Calculations on ZnIr2TiLa (I-4m2) with r²SCAN yield a Vzz(La) of 8.35 ×10²¹ V/m², a ηQ(La) of 0.00, a La quadrupolar coupling constant CQ (absolute value) of 41.6 MHz, a highest nuclear quadrupole resonance frequency of lanthanum of 8.92 MHz, a Vzz(Ti) of 0.75 ×10²¹ V/m² and a ηQ(Ti) of 0.00. Calculations on Ta4InSe4S4 (F-43m) with r²SCAN yield a Vzz(In) of 0.00 ×10²¹ V/m², a Vzz(Ta) of 2.42 ×10²¹ V/m², a ηQ(Ta) of 0.00, a Ta quadrupolar coupling constant CQ (absolute value) of 186 MHz, a highest nuclear quadrupole resonance frequency of tantalum of 39.8 MHz and a Vzz(Se) of 12.0 ×10²¹ V/m². Calculations on Y2Sc4Ga3N3 (C2/c) with r²SCAN yield a Vzz(Y) of 2.48 ×10²¹ V/m² and a ηQ(Y) of 0.07. Calculations on AgCaSbTe3 (P21/m) with r²SCAN+rVV10 yield a Vzz(Ag) of 3.01 ×10²¹ V/m², a ηQ(Ag) of 0.02, a Vzz(Ca) of 1.19 ×10²¹ V/m², a ηQ(Ca) of 0.20, a Ca quadrupolar coupling constant CQ (absolute value) of 1.18 MHz and a highest nuclear quadrupole resonance frequency of calcium of 0.251 MHz.